DFT results

At the r²SCAN level, Ba₆Rh₂Pd (space group P3̄1m) shows a magnetization M of 0.0 μB per atom.
According to r2SCAN with HSE06 band edges, a vanadium-on-Nb substitution in Sr₂DyNbO₆ (space group P2₁/c) (at the allowed chemical potentials that minimize its formation energy) (remark: further charges may be stable) has a midgap formation energy of 1.30 eV.
According to HSE06, the Nb_Hf-Oᵢ complex in monoclinic hafnia (space group P2₁/c) has a binding energy E_b for Fermi level at the host's own trapped hole's level (positive = bound) of -0.39 eV.
At the r²SCAN level, La3AuZn3 (space group Imm2) shows an EFG tensor eigenvalue V_zz for Au of 43.1 ×10²¹ V/m², a gold electric field gradient (EFG) asymmetry parameter of 0.19, a magnitude of C_Q(Au) of 569 MHz and a highest nuclear quadrupole resonance frequency of gold of 286 MHz.
According to r²SCAN, Cl on O's site next to Sr on Zr's site in monoclinic ZrO2 (space group P21/c) (remark: Cl_O–Sr_Zr(+1) is lower with its parts further apart; the host may rearrange around Sr_Zr(0)) has a binding energy E_b for Cl_O⁺ + Sr_Zr⁰ -> (Cl_O–Sr_Zr)⁺ (positive = bound) of 0.59 eV.
At the r²SCAN level, La₄FeAg (space group C2/c) shows a mean spins by Hirshfeld partitioning (Fe) of 2.06 μB.
According to r2SCAN and r2SCAN+rVV10, MgAl₂Se₄ (space group I4̄2m) (remark: signs depend on the cell's orientation) has an electro-optical coefficient r63 of 0.81 pm/V and an electro-optical coefficient r41 of 0.74 pm/V.
According to HSE06, the Sr_La-Hᵢ complex in rhombohedral LAO (space group R3̄c) has a binding energy E_b for Fermi energy at the valence band edge (positive = bound) of 0.00 eV, a binding energy E_b for Fermi energy at mid-gap (positive = bound) of 0.24 eV and a binding energy E_b for Fermi energy at the conduction band edge (positive = bound) of -0.12 eV.